{"compound": "NiCoRu", "space_group": "Pmm2", "system": "(010) surface, 5.3 Å thin film", "method": "vdW-DF-cx", "net magnetization [μB/atom]": 0.51}
{"compound": "Ti6Zr2Si7Ge", "space_group": "Cm", "system": "neutral missing silicon atom (site 1 of 5), supercell of 32 atoms", "method": "r2SCAN", "density of states within about 0.4 eV of the Fermi energy [states/eV per atom]": 0.498}
{"compound": "Hf4AlC2Se", "space_group": "P-6m2", "system": "neutral Se vacancy, 32-atom cell", "method": "PBEsol", "density of states within about 0.4 eV of the Fermi energy [states/eV per atom]": 0.288}
{"compound": "SnMgPAs", "space_group": "Cc", "system": "(010) surface, 8.5 Å thin film", "method": "optPBE-vdW", "VBM depth below vacuum [eV]": 5.49}
{"compound": "Cu2NiMg4", "space_group": "R-3m", "system": "substitutional iron impurity at the nickel site, site fraction 1/4", "method": "r2SCAN", "a [angstrom]": 4.383, "unit cell dimension c [angstrom]": 21.13, "avg. dopant–NN distance (14 neighbors) [angstrom]": 2.848, "per-atom volume change ΔV/V0 [%]": 1.026}
{"compound": "TiSc8C6", "space_group": "P1", "system": "pair in the middle configuration", "method": "r2SCAN", "density of states within about 0.4 eV of the Fermi energy [states/eV per atom]": 0.629}
{"compound": "Cs3H2Br", "space_group": "P-3m1", "system": "substitutional barium impurity at the cesium site (next to 6 H), site fraction 1/12", "method": "r2SCAN0", "remark": "doubtful: the k-mesh, or the interpolation on it, may be too coarse", "calculated largest eigenvalue gap in the neighborhood of the Fermi level [eV]": 3.805}
{"compound": "GeSi11", "space_group": "P31m", "system": "Al substituting for Si (site 5 of 5), 1 in 66", "method": "r2SCAN+SOC", "calculated largest eigenvalue gap in the neighborhood of the Fermi level [eV]": 0.520, "calculated HOMO-LUMO gap [eV]": 0.000}
{"compound": "Ti3MoCo2Si3", "space_group": "Amm2", "system": "(010) surface, 10.7 Å film", "method": "r2SCAN+rVV10", "E_surf [J/m²]": 3.00}
{"compound": "Ta3Nb", "space_group": "P4/mmm", "system": "neutral Ta vacancy (next to 4 Nb and 4 Ta), 32-atom cell, Ta-rich", "method": "PBEsol", "E_form [eV]": 2.82}
{"compound": "IrSn", "space_group": "P-3m1", "method": "HISS", "density of states within about 0.4 eV of the Fermi energy [states/eV per atom]": 0.291}
{"compound": "CoTeBr", "space_group": "C2/m", "system": "2D sheet, 5 monolayers", "method": "HSE06", "calculated energy band gap [eV]": 1.42}